Computed values

Q: What does r²SCAN+U+rVV10 give for FeCs3Cl2F4 (space group P4/mmm, tetragonal)?
A: The formation energy is -2.63 eV/atom.

Q: What does HSE06 give for AuTe2I (space group Pmma, orthorhombic)?
A: The calculated band gap is 0.00 eV.

Q: What does r2SCAN give for LiMnCr3S6 (space group C2)?
A: The magnetic moment is 1.27 μB/atom.

Task: estimate the r2SCAN result for AuCuLi2O4 (space group P42/mnm, tetragonal) (metal: Li, role: anode).
Answer: mean voltage with Li down to 0.05 V 1.58 V, capacity for Li down to 0.05 V 812 mAh/g and change of volume with Li down to 0.05 V 126 %

Task: estimate the r²SCAN linear response, Monte Carlo result for K2CoPdF6 (space group P-1) (transition: Curie).
Answer: Curie temperature by linear response 417 K

Q: What does HSE06 give for HfTl2F6 (space group P-3m1, trigonal)?
A: The calculated least direct gap is 6.21 eV.

Q: What does PBE give for α-tellurium(IV) oxide (space group P41212, tetragonal)?
A: The magnetic moment is 0.00 μB/atom.

Q: What does HSE06 give for TiAu3CsS4 (space group P-43m, cubic)?
A: The calculated band gap is 0.98 eV.

Q: What does r²SCAN+rVV10 give for α-PdCl2 (space group Pnnm)?
A: The density is 4.37 g/cm³, the energy above competing phases is 36 meV/atom and the cohesive energy is 3.03 eV/atom.
Measurements on it find a density of 4 g/cm³ (orthorhombic, 291 K). Measurements on PdCl2 (phase not stated) find a cohesive energy of 2.83 eV per atom (heats of formation).

Task: estimate the r²SCAN+D3 result for zirconium(II) iodide (space group P-3m1, trigonal).
Answer: formation energy -0.88 eV/atom
Experimentally, ZrI2 (phase not stated) has a formation enthalpy of -259 kJ/mol (298 K).

Q: What does PBE give for manganese monoxide (space group P42/mnm, tetragonal)?
A: The density is 4.37 g/cm³, the energy above competing phases is 69 meV/atom and the cohesive energy is 4.85 eV/atom.
As measured, MnO (Fm-3m) has a cohesive energy of 915.1 kJ/mol (298 K). As measured, MnO (manganosite, Fm-3m) has a density of 5.36 g/cm³ (specific gravity of mineral).

Task: estimate the r²SCAN+rVV10 result for Zn2(PO4)(OH) (space group P-1).
Answer: calculated band gap 3.97 eV

Q: What does HSE06 give for LiNa5Si2O7 (space group P1, triclinic)?
A: The calculated least direct gap is 5.13 eV.

Task: estimate the r2SCAN result for In3CoHf5 (space group P63/mcm, hexagonal).
Answer: largest atomic moment 1.00 μB, magnetisation 0.06 T, size of the spin polarisation at Fermi level 8 % and lead of parallel spins over the best other order 1 meV per magnetic atom

Task: estimate the r²SCAN+D4 result for GaPtI5Cl2 (space group P-1, triclinic).
Answer: density 5.08 g/cm³

Q: What does PBE give for AgMgGd (space group P-62m, hexagonal)?
A: The volume is 24.4 Å³/atom.

Q: What does r2SCAN give for TbAg3Cd3 (space group Fmm2)?
A: The volume is 20.5 Å³/atom.

Task: estimate the r2SCAN result for cobalt(II) chromate (space group Cmcm, orthorhombic).
Answer: formation energy -1.65 eV/atom

Q: What does PBEsol give for Bi4O5Se (space group P-1)?
A: The density is 9.42 g/cm³.

Q: What does r²SCAN+rVV10 give for AgKSe (space group P-6m2, hexagonal)?
A: The formation energy is -0.79 eV/atom.

Q: What does PBE give for carborundum (space group R-3, rhombohedral)?
A: The formation energy is 0.08 eV/atom.
In experiments on SiC (phase not stated), the formation enthalpy is -65.3 kJ/mol (298 K).

Task: estimate the r2SCAN result for copper vanadium telluride (space group Fmm2, orthorhombic).
Answer: volume 25.4 Å³/atom

Q: What does r2SCAN give for Tc2LaNaO6 (space group Pmn21, orthorhombic)?
A: The density is 6.32 g/cm³, the energy above competing phases is -33 meV/atom and the cohesive energy is 5.76 eV/atom.

Task: estimate the r²SCAN+rVV10 result for Bi2MnO3F3 (space group Cc).
Answer: formation energy -2.16 eV/atom

Task: estimate the r2SCAN result for Al3Ga2Li5O10 (space group R3m, rhombohedral).
Answer: formation energy -2.62 eV/atom

Q: What does r²SCAN+rVV10 give for rhodium orthovanadate (space group P21, monoclinic)?
A: The magnetic moment is 0.00 μB/atom.

Task: estimate the r²SCAN+D3 result for antimony(III) fluoride (space group R3m, rhombohedral).
Answer: formation energy -2.48 eV/atom
Experimentally, SbF3 (Ama2) has a formation enthalpy of -907 kJ/mol.

Task: estimate the r2SCAN result for CoSiSb (space group Pmn21, orthorhombic) (spin polarization neglected).
Answer: volume 16.6 Å³/atom

Task: estimate the HSE06 result for ZnCl2 (space group Pna21).
Answer: calculated band gap 5.59 eV

Q: What does PBE give for ScTmS3 (space group Pnma, orthorhombic)?
A: The shear modulus is 36 GPa and the Young's modulus is 92 GPa.

Task: estimate the HSE06 result for CsAu3O2 (space group P-3m1).
Answer: calculated least direct gap 3.03 eV

Task: estimate the r²SCAN+U result for NiMn2F6 (space group P2).
Answer: density 4.28 g/cm³